DFT results

We ran DFT (r2SCAN) on rhombohedral CePaN2 (space group R-3m) and found that its L* (CIELAB colour) is 61, its a* is 8, its yellowness (b*) is 7 and its colour coordinate C* (CIELAB) is 11.

We ran DFT (r2SCAN) on hexagonal ScMgIr (space group P-62m) and found that its L* (CIELAB colour) is 79, its a* is 1, its yellowness (b*) is 0.00 and its colour coordinate C* (CIELAB) is 1.